With PBEsol at r²SCAN's lattice, we obtain for nitrogen on the oxygen site (NO) in m-ZrO2 (q = +4, 3-coordinate O site, point group C1) a mean distance from N to 2 O neighbours (for the defect's N) of 1.360 Å.
Calculations on O interstitial in low-density amorphous InGaZnO4 (5.53 g/cm³) (at a site where it rests at charge 0 as a peroxide ion, with O bonded to Zn at 2.05 Å, Zn at 2.05 Å, Zn at 2.35 Å, and O bonded to Zn at 2.14 Å, In at 2.20 Å, In at 2.26 Å) with HSE06 (relaxed in HSE06) (remark: a learned potential made the glass; not checked against measurements, and a related check on crystals missed; one site in one model) yield a transition level below conduction band (0/-1) of 0.81 eV, a transition level below conduction band (-1/-2) of 1.25 eV, a transition level above valence band (0/-2) of 1.62 eV, a transition level above valence band (0/-1) of 1.84 eV and a transition level above valence band (-1/-2) of 1.40 eV.
With r2SCAN, we obtain for (111) cleavage through a layer of substitutional Os on Al sites in Al (space group Fm-3m, cubic) (3.63 Os atoms/nm² (1 per 4 primitive in-plane cells), charge-neutral supercell, cleavage plane between atomic layers 2.30 Å apart, Os in the crystal prior to cleavage) a Bader charge of Os of -4.21 e, a shortest Os-Al distance of 2.712 Å and an expansion normal to the sheet of -0.21 Å.
Calculations on the Langmuir–Hinshelwood step H2* + Cl* → HCl* + H* on Si-terminated tetragonal WSi2(112) with RPBE//rev-vdW-DF2 (remark: not checked against measurements) yield a reaction energy (each species adsorbed separately) of 0.77 eV.
Calculations on a rutile cell of 8 TiO2 formula units in which carbon replaces 1 of the titanium atoms (stress-free, space group Cm, the ideal rutile cell's axes a ≤ b, single domain at 0 K and fixed strain) with PBEsol (remark: the same calculation in r2SCAN+rVV10 missed its lab check; the cell is polar, so this may be a frozen ferroelectric's response; undoped rutile TiO2 comes out much too soft) yield a mean static permittivity of 70.7, a static permittivity along a of 52.0, a static permittivity along b of 57.6 and a static permittivity along c of 102.
Calculations on the dissociation of adsorbed cyclo[CH(SiH)CHCHCHCH] into adsorbed Cp and SiH on Si-terminated RhSi(011) (MnP structure, axes b < a < c) with RPBE//rev-vdW-DF2 (remark: not checked against measurements) yield a reaction energy (each species adsorbed separately) of 0.19 eV.
With rev-vdW-DF2, we obtain for the conversion of Al(CH3)* + H* to Al* + CH4* over Al3Ta(110) with Al termination (remark: this method missed its lab check; a lower minimum lies just before the saddle) an activation barrier from the separately adsorbed reactants of 1.37 eV.
With optB88-vdW//r²SCAN+rVV10, we obtain for the reaction O-H* + CoCp(CO)2 → O-Co(CO)2* + CpH (CoCp(CO)2 = dicarbonyl(cyclopentadienyl)cobalt) on OH-covered Cu2O(100) (5.6 bridging OH per nm²), a model for native Cu oxide (cell footprint 1.43 nm²) (remark: not checked against measurements; a structure isn't fully relaxed) a reaction energy (from the separated reactants to the separated products) of 0.89 eV and a desorption energy of the gaseous product of 0.74 eV.
With LAK on r²SCAN geometries, we obtain for an O atom (bonded to 1 In and 3 Zn; 4.00 Å from the defect) at interstitial H (charge -1; as H on metal; nearest metals Zn at 1.8 Å, In at 1.9 Å, Zn at 2.4 Å, In at 3.3 Å and Zn at 3.4 Å) in a-InGaZnO (In:Ga:Zn = 2:1:2) (remark: such values missed their lab check; a learned potential made the glass; usually not the lowest form at this charge) a quadrupole coupling C_Q of ¹⁷O of 1.89 MHz.
Calculations on Ir (space group Fm-3m, cubic) (uniaxial strain ⊥ (110), zero transverse strain) with PBEsol (remark: past the first instability in r2SCAN) yield a true tensile stress (at 12% tensile strain) of 45.7 GPa, a true tensile stress (at 15% tensile strain) of 48.0 GPa, a true tensile stress (at 18% tensile strain) of 48.0 GPa and a true tensile stress (at 21% tensile strain) of 46.7 GPa.
With HISS, we obtain for a-In-Ga-Zn-O (In:Ga:Zn = 3:1:1) containing an F_i defect (fluoride site at q = -1, F–In bond lengths 2.23, 2.35 and 2.53 Å, EF at the CBM, referenced to ½F2) (remark: a learned potential made the glass; not checked against measurements; one site in one model) a formation energy (charge -1) of -3.64 eV.
Calculations on the reaction H2* → 2 H* on Al-terminated θ-CuAl2(001) precovered with 9.6 Cl per nm² (1.46 nm² cell) with rev-vdW-DF2 (remark: this method missed its lab check on clean surfaces' barriers; the layer has a lower arrangement that the search missed; the saddle has no imaginary mode on a rigid slab; the surface itself rearranges; may include a further rebuilding of the surface; DFT didn't follow the whole path) yield an energy of the transition state relative to the gas-phase reactant of 0.95 eV.
Calculations on the fcc Cu Σ5(310)[001] symmetric tilt grain boundary with substitutional Se (selenium at an areal density of one atom per 0.20 nm² of interface, tensile loading normal to the interface at 0 K, no transverse strain allowed, 40-site bicrystal with a minimum width of 3.6 Å and interfaces 12 Å apart) with RPBE (remark: not checked against measurements) yield a change in the ideal tensile strength from the clean boundary's of -35.5 %.
With ωB97M-V/SMD//B3LYP-D4 with 12 explicit outer waters, we obtain for aqueous [MoO2F(OH)(H2O)2] (octahedral, singlet) a total intrinsic atomic orbital charge on the outer waters of 0.21 e.
With rev-vdW-DF2//r²SCAN+rVV10, we obtain for SiH3(NiPr2) adsorbate on the (010) face of fluorinated β-Ga2O3, 2.9 terminal F/nm² and 8.7 bridging F/nm² (associative (non-dissociative) adsorption at 0.73 nm⁻²) (remark: not checked against measurements; the surface is metastable, as it has a lower form; at best metastable, as a reacted form is lower in r2SCAN+rVV10) an adsorption energy (negative if bound) of -1.26 eV.
With PBE0-D3(BJ) on r²SCAN+rVV10 geometries, we obtain for the reaction Si-H + H2 → Si-H + H2 of one molecule with one Si-H bond in hydrogenated amorphous silicon, with 10% H (modelled as H12Si108) (at one 1.5 Å bond picked as typical, with the attacked Si bonded to H at 1.50, Si at 2.33, Si at 2.35 and Si at 2.48 Å, and the leaving H to 1 Si) (remark: barely checked against measurements; a learned potential made the glass; other bonds change too; probably about 0.2 eV too low, to judge by coupled cluster on molecules) an activation barrier (from the molecule's lowest state beside the bond) of 2.31 eV.
Calculations on an O atom (of a hydroxyl; neighbours Zn at 2.06 Å (which has 4 O), In at 2.28 Å (6 O), In at 2.29 Å (6 O); H at 0.972 Å; 0.97 Å from the defect) at interstitial H (charge +1; as a hydroxyl; nearest metals Zn at 2.5 Å, In at 2.6 Å, In at 2.6 Å, Zn at 2.6 Å and Zn at 2.9 Å) in amorphous In-Zn-O with In:Zn = 1:1 (spectral broadening 1 eV, measured ZnO peak used as the energy calibration standard) with r²SCAN with half a core hole (remark: such values missed their lab check; a learned potential made the glass; includes a lasting rearrangement of the glass) yield an onset of the O K-edge absorption (where the cross-section reaches 0.25 Mb) of 533.59 eV, a centroid of the O K-edge absorption (over 528 to 548 eV) of 539.77 eV, a peak energy of the O K-edge absorption (1st of 2 peaks) of 536.7 eV and a peak energy of the O K-edge absorption (2nd of 2 peaks) of 538.9 eV.
Calculations on perovskite BaTiO3 ((110) film clamped to the lattice of SrRuO3, space group Amm2, pseudocubic axes a ≤ b, single domain at 0 K and fixed strain) with LDA (remark: the same calculation in r2SCAN+rVV10 missed its lab check; the cell is polar, so this may be a frozen ferroelectric's response) yield a lowest principal static permittivity of 64.9, a middle principal static permittivity of 78.4 and a highest principal static permittivity of 121.
With ωB97M-V/SMD//B3LYP-D4, we obtain for the aqueous oxidation of the Ge-Si bond of Ge(SiH3)(OH)2-SiH3 (a cluster model of SiGe) by HOCl (3 further explicit waters, etchant at 1 mol/L, multistep oxidation) (remark: this method missed its lab check; in ωB97M-V/SMD it lies below a neighboring minimum, so is no barrier from that side) a Gibbs energy of the second transition state relative to the separated reactants (H transfer, 25 °C) of 38.3 kJ/mol.
Calculations on ZrO2 (polar orthorhombic Pca2₁) doped with Ca on 3.12% of the cation sublattice and charge-balanced by vacancies on 1.56% of O sites (σ = 0, Zr31CaO63 SQS (one configuration), homogeneous P reversal through Pbcm, O anions traversing the metal planes) with r²SCAN+rVV10 (remark: this method missed its lab check; real films switch at far lower fields) yield an intrinsic coercive field from the path's steepest slope (forward) of 14.5 MV/cm and an intrinsic coercive field from the path's steepest slope (backward) of 14.5 MV/cm.
With r²SCAN with spin–orbit coupling, we obtain for Cu3Au-type Zr3In (r2SCAN lattice parameters and atomic positions) a ballistic conductance per area (across the (001) plane) of 0.502 ×10¹⁵ S/m², a ballistic conductance per area (across the (110) plane) of 0.508 ×10¹⁵ S/m² and a ballistic conductance per area (across the (111) plane) of 0.490 ×10¹⁵ S/m².
With scalar-relativistic LDA, we obtain for the palladium–platinum neutral-atom pair in isolation (head-on impact, CM-frame energies, lowest electronic state obtained) (remark: not checked against measurements; lacks spin-orbit coupling, which matters here) a distance of closest approach (at 1 eV) of 1.837 Å, a distance of closest approach (at 3 eV) of 1.773 Å, a distance of closest approach (at 10 eV) of 1.638 Å, a distance of closest approach (at 30 eV) of 1.451 Å and a distance of closest approach (at 100 eV) of 1.205 Å.
With optB88-vdW//rev-vdW-DF2, we obtain for the elementary step H2(ads) + O(ads) → OH(ads) + H(ads) on Ru(10-11) (remark: not checked against measurements) a reaction energy (each species adsorbed separately) of -0.19 eV.
Calculations on an O atom (neighbours Ga at 1.86 Å (which has 4 O), In at 2.10 Å (5 O), In at 2.27 Å (6 O); 2.73 Å from the defect) at an O vacancy (charge +2; the missing O was bonded to 1 In, 1 Ga and 2 Zn; nearest metals Zn at 2.0 Å, Zn at 2.3 Å, In at 2.6 Å, Ga at 2.9 Å and Ga at 3.2 Å) in a-InGaZnO (In:Ga:Zn = 5:1:3) with HSE06 on r²SCAN geometries (remark: such values missed their lab check; a learned potential made the glass; includes a lasting rearrangement of the glass) yield a quadrupole coupling C_Q of ¹⁷O of -6.03 MHz and a field-gradient asymmetry η of 0.80.
With rev-vdW-DF2, we obtain for a 3-atom Ru cluster on Si(111), with one CH3 on each top Si atom (lowest form found, unreacted with the surface) (remark: the same calculation in r2SCAN+rVV10 missed its lab check; rests on an intact structure that is metastable against reacting with the surface) an energy per atom relative to the bulk metal of 4.27 eV and a binding energy per atom against free atoms (positive if bound) of 2.89 eV.
With ωB97M-V//ωB97X-D3(BJ), we obtain for gaseous AsCl2(NHtBu) (name: (tert-butylamino)dichloroarsine) (remark: not checked against measurements) a vertical ionization energy of 9.32 eV, an adiabatic electron affinity of 1.36 eV and an anion vertical detachment energy of 3.08 eV.
Calculations on selenium on the oxygen site (SeO) in bixbyite In2O3 with r²SCAN with HSE06 band edges (remark: a further charge may be stable) yield a lowest stable charge of 0.00 e.
With rev-vdW-DF2//r²SCAN+rVV10, we obtain for HNCO adsorbed on α-cristobalite SiO2(101) with 4.9 single silanols per nm² (coverage 0.61 per nm², intact) (remark: the same calculation in r2SCAN+rVV10 missed its lab check; at best metastable, as a reacted form is lower in r2SCAN+rVV10) an adsorption energy (negative if bound) of -0.52 eV.
With r²SCAN+rVV10, we obtain for a 2-atom Bi cluster on Ta(110) (lowest flat-lying form) a shortest Bi-Bi distance within the cluster of 3.20 Å, a shortest distance to a surface Ta atom of 2.86 Å, a net Bader charge on the cluster of -0.83 e, a net Hirshfeld spin moment on the cluster of 0.0 μB and an adhesion energy against the free cluster frozen in this shape (positive if bound) of 6.99 eV.
With r²SCAN+rVV10, we obtain for the reaction Si(nBu)(OH)3 → C4H11O3Si* + H* (by C-H scission; Si(nBu)(OH)3 = butyltrihydroxysilane) on bare W(110) surface (cell footprint 1.13 nm²) (remark: this method missed its lab check on barriers; crowded by its periodic images; the adsorbed molecule has a nearly broken bond) an activation barrier (from the adsorbed state) of 0.84 eV.
With HSE06, we obtain for interstitial Ru in anatase TiO2 (space group I41/amd) (remark: a lower state may be missing; a further charge may be stable; the guest may have taken a host atom's site; this method missed its lab check) a highest stable charge of 6 e.
With LAK on r²SCAN geometries, we obtain for an O atom (neighbours In at 2.03 Å (which has 4 O), In at 2.14 Å (4 O), In at 2.17 Å (6 O); 2.0 Å from the defect) at an O vacancy (charge +2; the missing O was bonded to 4 In; nearest metals In at 2.2 Å, In at 2.2 Å, In at 2.7 Å, In at 3.4 Å and In at 3.7 Å) in a-InGaZnO (In:Ga:Zn = 4:1:1) (remark: such values missed their lab check; a learned potential made the glass; includes a lasting rearrangement of the glass) a quadrupole coupling C_Q of ¹⁷O of 5.90 MHz and a field-gradient asymmetry η of 0.09.